We ran HISS on an O vacancy with added NH near the interface of amorphous SiO2 on amorphous InGaZnO4 (model 2) (0.5 Å into the amorphous InGaZnO4 from interface 1) (remark: one site in one model; includes a wider rearrangement of the stack; a lower structure may be missing; not checked against measurements) and found that its binding energy of NH relative to the free radical (Fermi energy at the centre of the band gap of amorphous InGaZnO4, positive if favourable) is 2.37 eV. We ran HISS on a near-interface O vacancy with added NH, for a-HfO2 on a-In2O3 (at a depth of 2.4 Å in amorphous In2O3 from interface 1) (remark: one site in one model; a lower structure may be missing; the passivant doesn't stay bonded at the defect; includes a wider rearrangement of the stack; not checked against measurements) and found that its NH binding energy Eb (free-radical reference, EF at the a-In2O3 VBM, positive = bound) is 5.57 eV and its binding energy of NH relative to the free radical (Fermi energy at the centre of the band gap of amorphous In2O3, positive if favourable) is 2.61 eV. We ran DFT-r2SCAN on a near-interface O vacancy with added NH, for a-Al2O3 on a-InGaZnO4 (at a depth of 0.4 Å in amorphous Al2O3 from interface 2) (remark: one site in one model; not checked against measurements) and found that its binding energy with respect to a gas-phase NH radical, positive when bound, with charge q = 0 before and after is 5.42 eV.